First-principles data

interstitial N at the coincidence interface of NiAl(110) with bcc Ta(110), area per solute 0.70 nm², surface cell ratio 2:3, relative rotation 0°, residual Ta strain 0.1% / 0.1%
functional: r²SCAN
remark: not checked against measurements; an idealized interface, with no sites tried inside the Ta; the conductor would break within itself first
fracture-surface segregation energy of an interstitial solute relative to bulk NiAl, solute on the NiAl side (negative if bound): -1.80 eV

oxygen incorporated interstitially at the coincidence phase boundary between (110)-oriented NiAl and (0001)-oriented ruthenium, area per solute 0.93 nm², surface cell ratio 8:15, relative rotation 30°, residual Ru strain -0.2% / -2.2%
functional: r²SCAN
remark: not checked against measurements; an idealized interface, with no sites tried inside the Ru; the conductor would break within itself first
free-surface segregation energy from an interstitial site in bulk NiAl (negative if bound) (solute on the Ru fracture surface): -2.48 eV

interstitial H at the coincidence interface of NiAl(110) with Si-terminated 3C-SiC(111), one solute atom per 1.16 nm², matched at 10:14 surface cells, rotated by 10.9°, SiC strained by 1.4% and -0.6%
functional: r²SCAN
remark: not checked against measurements; an idealized interface, with no sites tried inside the SiC
fracture-surface segregation energy of an interstitial solute relative to bulk NiAl, solute on the NiAl side (negative if bound): -1.19 eV

interstitial fluorine at the coincidence boundary between NiAl(110) and the Ta-terminated (0001) surface of WC-type TaN, one solute atom per 1.51 nm², with TaN strained 1.5% and -0.6% to fit a 13:20 surface-cell match at 16.1° rotation
functional: r²SCAN
remark: not checked against measurements; an idealized interface, with no sites tried inside the TaN; the host has moments that may be an artifact; the conductor would break within itself first
fracture-surface segregation energy of an interstitial solute relative to bulk NiAl, solute on the NiAl side (negative if bound): -3.84 eV

interstitial C at the coincidence interface of NiAl(110) with two sheets of graphene, one solute atom per 1.04 nm², matched at 9:20 surface cells, rotated by 30°, graphene strained by 0.8% and -1.2%
functional: r2SCAN+rVV10
remark: not checked against measurements; an idealized interface, with no sites tried inside the graphene; may not be fully relaxed
free-surface segregation energy from an interstitial site in bulk NiAl (negative if bound) (solute on the graphene fracture surface): 3.46 eV